DFT results

At the DFT (r2SCAN) level, a (10-11) slab of lonsdaleite Si (4.4 Å layer with hydrogen surface passivation) shows a calculated lowest direct band-gap energy E_dir of 2.229 eV. Experiment gives bulk Si (Fd-3m) a smallest direct gap of 3.4 eV (300 K).

At the HISS+SOC level, a (0 1 0) slab of monoclinic Cd5S2SeTe2 (space group Cm) (film 4.3 angstroms in thickness) shows a calculated lowest direct band-gap energy E_dir of 3.132 eV.

At the HISS level, orthorhombic HfTiSe4 (space group Imma) shows a calculated lowest direct band-gap energy E_dir of 0.487 eV.

According to DFT (PBEsol), a slab cut parallel to the (11-20) plane of NaAcTe2 (approx. thickness: 9 Å, orientation: {110} (parent cubic basis)) has a calculated lowest direct band-gap energy E_dir of 1.676 eV.